r2SCAN+SOC predicts that ScSbGa₂YN₅ (space group Imm2) has a mean density of states in a window of roughly ±0.4 eV centred on EF of 0.166 states/eV per atom.
DFT-PBEsol gives Co₆TiSi₅Ge (space group P6̄m2) a mean density of states in a window of roughly ±0.4 eV centred on EF of 0.652 states/eV per atom and an energy of mixing ΔE_mix (reference states: TiCo₆Ge₆ and TiCo₆Si₆, both in space group P6/mmm) of 10.66 meV/atom.
DFT-r2SCAN gives Ti₆HfN₇ (space group I4/mmm) a mean density of states in a window of roughly ±0.4 eV centred on EF of 0.410 states/eV per atom.
r2SCAN+D3(BJ) predicts that a neutral Ti interstitial in HfZrTi2N2 (space group Cmmm) (24-atom cell) has a mean density of states in a window of roughly ±0.4 eV centred on EF of 0.539 states/eV per atom.
PW91 predicts that Co2NiSi6 (space group P-3m1) has a mean density of states in a window of roughly ±0.4 eV centred on EF of 0.228 states/eV per atom.
DFT-PBEsol gives SnAuY (space group P6₃mc) a mean density of states in a window of roughly ±0.4 eV centred on EF of 0.221 states/eV per atom.
DFT-PBE gives the point defect Cu_Zn in Zn₂CaSb₂ (space group P3̄m1) (1 in 12) a mean density of states in a window of roughly ±0.4 eV centred on EF of 0.122 states/eV per atom.
DFT (LDA) gives the point defect Nᵢ× in NbTa₅N₆ (space group Cm) (24-atom cell) a mean density of states in a window of roughly ±0.4 eV centred on EF of 0.101 states/eV per atom.
DFT-PBEsol predicts that the point defect P_Te in platinum ditelluride (PtTe₂) (space group P3̄m1) (1 in 18) has a mean density of states in a window of roughly ±0.4 eV centred on EF of 0.377 states/eV per atom.
GFN1-xTB (tight binding) gives NbWSe4 (space group P-3m1) a mean density of states in a window of roughly ±0.4 eV centred on EF of 0.545 states/eV per atom.
DFT-PBEsol predicts that vanadium at the Ti position in AlB2-type titanium diboride (space group P6/mmm) (1 in 8) has a mean density of states in a window of roughly ±0.4 eV centred on EF of 0.183 states/eV per atom.
LDA (VWN) gives Al₄NiCo₂Pt (space group P4/mmm) a mean density of states in a window of roughly ±0.4 eV centred on EF of 0.485 states/eV per atom.
DFT-r2SCAN predicts that the point defect Sb_Ge (next to 1 Ge and 3 Sn) in SnSi₂Ge₃ (space group P3m1) (1 in 12) (remark: doubtful) has a mean density of states in a window of roughly ±0.4 eV centred on EF of 0.165 states/eV per atom.
DFT-PBEsol predicts that Rh₃Te₄ (space group C2/m) has a mean density of states in a window of roughly ±0.4 eV centred on EF of 0.570 states/eV per atom.
SCAN gives Ti2TaNbRu8Al4 (space group I4/mmm) (remark: doubtful) a mean density of states in a window of roughly ±0.4 eV centred on EF of 0.446 states/eV per atom.
DFT-PBE predicts that MoWGeSi₃ (space group Amm2) has a mean density of states in a window of roughly ±0.4 eV centred on EF of 0.167 states/eV per atom.
DFT-r2SCAN predicts that MoWSi₄ (space group Cmme) has a mean density of states in a window of roughly ±0.4 eV centred on EF of 0.094 states/eV per atom.
DFT-PBEsol gives P substituting for N (site 2 of 3) in HfTi4N5 (space group R-3m) (1 in 20) a mean density of states in a window of roughly ±0.4 eV centred on EF of 0.390 states/eV per atom.
DFT-PBEsol gives the point defect W_Ti× (site 1 of 2) in W₃Ti₂CN₄ (space group P3m1) (40-atom cell) a mean density of states in a window of roughly ±0.4 eV centred on EF of 0.322 states/eV per atom.
DFT-PBEsol gives NbTaTiC₃ (space group I4mm) a mean density of states in a window of roughly ±0.4 eV centred on EF of 0.322 states/eV per atom.
DFT-PBEsol predicts that the point defect Co_Ni in NiPd (space group R3̄m) (6.25% Co) has a mean density of states in a window of roughly ±0.4 eV centred on EF of 1.441 states/eV per atom, a spin polarization around the Fermi energy of -61.12 %, a net magnetic moment of the simulation cell (spin only) of 18.11 μ_B and a largest local spin magnetic moment μ_spin of 2.003 μ_B.
DFT-r2SCAN gives VTi₂CN₂ (space group P3̄m1) (remark: doubtful) a mean density of states in a window of roughly ±0.4 eV centred on EF of 0.469 states/eV per atom.
DFT-r2SCAN predicts that theta-tantalum(III) nitride has a mean density of states in a window of roughly ±0.4 eV centred on EF of 0.040 states/eV per atom.
LAK predicts that WTiN₂ (space group Imm2) has a mean density of states in a window of roughly ±0.4 eV centred on EF of 0.055 states/eV per atom.